r2SCAN+rVV10 run on RbMo3Te3 (space group P63/m), (12-30) surface finished: work function = 3.60 eV
r2SCAN+rVV10 run on CuSn2As3 (space group Cc) finished: surface energy of the lowest termination of the easiest face = 0.73 J/m², work function of the lowest termination of the easiest face = 4.53 eV
r²SCAN run on monoclinic zirconium rhodium germanide Zr2RhGe2 (space group C2/m, monoclinic) finished: density = 8.07 g/cm³, energy above competing phases = 33 meV/atom, cohesive energy = 5.84 eV/atom, states at Fermi level = 0.42 per eV per atom
r²SCAN run on orthorhombic sodium titanium oxide NaTi2O4 (space group Pnma, orthorhombic) finished: bulk modulus = 157 GPa
HSE06, as a correction to r2SCAN+rVV10 run on orthorhombic cesium lithium vanadium oxide Cs2LiVO4(010) slab (space group Cmc21, orthorhombic) finished: ionisation energy by HSE06 = 4.99 eV, electron affinity by HSE06 at the most stable face = -0.65 eV
r²SCAN run on B1 titanium carbide, neutral vacant C site (Va(C)) finished: change of the net moment by a vacancy = 0.00 μB
DD-RSH-CAM with spin-orbit coupling run on 1:2 ordered perovskite barium magnesium niobate finished: computed excess of the least direct gap over the band gap by DD-RSH-CAM = 0.23 eV
r²SCAN run on cubic calcium yttrium oxide CaY2O4(310) slab (space group Fd-3m, cubic) finished: surface energy = 1.35 J/m²